Compound; Space group; System; Method; Remark; Result
lithium rhodium fluoride LiRhF₄; Cmmm; -; rVV10; without LO-TO splitting; ω_max(Γ) 542 cm-1
Al2Tl2SSe3; P3m1; -; HSE06; -; calculated direct gap Eg,dir 1.900 eV
Te₂Se; R3m; -2.4% biaxial strain in the (0001) plane; HSE06+D3(BJ); -; calculated band gap 0.78 eV
LaPd₄Zn intermetallic; Cmmm; -3% biaxial strain in the (100) plane; PBEsol; -; average volume per atom 17.1 Å³/atom